Simulation summary

When YNpBr6 [C2, No. 5] is calculated with r2SCAN+rVV10 shifted to the HSE06 gap, the static refractive index n(0) is 1.83, the clamped-ion dielectric permittivity ε(∞) is 3.35, the real part of the complex refractive index at 589 nm is 1.87, the zero-frequency electronic birefringence Δn(0) is 0.060, the Δn at 589 nm is 0.074 and the Abbe no. is 27.